- MgY<sub>2</sub>Ga<sub>2</sub>(100) slab (space group #127), 7.3 Å thin film: HISS+SOC WF 3.29 eV
- TaMo<sub>6</sub>(0001) slab (space group #166), 19.1 Å thin film: DFT (PBEsol) WF 4.13 eV
- V3Si2 (space group P4/mbm), (100) surface, 12.6 Å film: DFT (PBEsol) DOS within ~0.2 eV of E<sub>F</sub> 0.849 states/eV per atom
- Pt5Au4 (space group I4/mmm): DFT (r2SCAN) ΔE<sub>f</sub> 0.05 eV/atom
- ZrTiWSi<sub>2</sub> (space group #65): AM05 ΔE<sub>f</sub> -0.76 eV/atom
- La5AgIn4 (space group P4/mmm), (110) surface, 10.4 Å film: DFT (r2SCAN) DOS within ~0.2 eV of E<sub>F</sub> 0.860 states/eV per atom
- Cs<sub>8</sub>SeCl<sub>5</sub>Br<sub>2</sub> (space group #10), well-separated dopants: hybrid DFT (HSE06) d<sub>min</sub>(Se–Se) 8.670 angstrom
- Ce3YAg8In4 (space group Pm-3m): PET-OMat-S (machine-learned potential) G<sub>H</sub> 24.04 GPa, modulus of elasticity (Hill average) 64.16 GPa, highest Γ-point phonon frequency of the simulation cell 152.2 1/cm, enthalpy of mixing ΔH<sub>mix</sub> from the Fm-3m end members CeAg<sub>2</sub>In and YAg<sub>2</sub>In 0.761 meV/atom, Poisson's ratio (Voigt–Reuss–Hill average) 0.334, polycrystalline longitudinal elastic wave velocity v<sub>l</sub> 3.371 km s⁻¹
- SrNi3Si2 (space group P63/mmc), neutral Sr vacancy, 36-atom cell, from the pure elements: PET-OMat-S (machine-learned potential) ΔE<sub>f</sub> 2.78 eV
- FeRhCoGa(110) slab (space group #216), 8.2 Å thin film: DFT (PBEsol) WF 4.84 eV
- Sn<sub>3</sub>S<sub>2</sub>Se<sub>4</sub> (space group #164): rev-vdW-DF2 theoretical widest band gap in the vicinity of the Fermi level 0.457 eV, theoretical ε(lowest unoccupied) − ε(highest occupied) 0.457 eV
- ordered GaSe<sub>0.5</sub>S<sub>0.5</sub>, substitutional arsenic on the sulfur site (As<sub>S</sub>) in a sheet, site fraction 1/8: hybrid DFT (HSE06) length of lattice vector a 3.726 angstrom, b 6.450 angstrom, vertical distance between the top and bottom atoms 4.837 angstrom, average of the 3 shortest interatomic distances from the doping site 2.412 angstrom, relative change in area per atom 1.622 %
- Ba3MgGe2 (space group Ibam), (010) surface, 7.7 Å film: r2SCAN+D3(BJ) specific surface energy 0.52 J/m²
- Sr<sub>3</sub>AlO<sub>4</sub>H (space group #140), neutral vacant aluminum site (Va<sub>Al</sub>), 36-atom host supercell, chemical potentials taken from the elemental phases: MACE-MPA-0+D3(BJ) (machine-learned potential) ΔE<sub>f</sub> 7.44 eV
- Ag<sub>2</sub>CuAl<sub>2</sub>(10-11) slab (space group #166), 9.9 Å thin film: DFT (PBEsol) WF 4.20 eV
- PtS (space group #84), substitutional carbon on the sulfur site (C<sub>S</sub>), site fraction 1/16: DFT (PBEsol) (remark: doubtful: this method may have relaxed the cell to another structure than the given one) ΔE<sub>sub</sub> 4.05 eV